DFT results

At the r²SCAN with HSE06's shift level, amorphous Ge31As19Te28Se22 (remark: a learned potential made the glass; this method failed a lab check: Tauc gap, between like materials) shows a calculated Tauc gap of 0.726 eV. At the r2SCAN level, SiAlON glass (21.5 at.% Si, 19.8 at.% Al, 30.5 at.% O and 28.2 at.% N) (remark: a learned potential made the glass) shows a static dielectric constant of 7.91.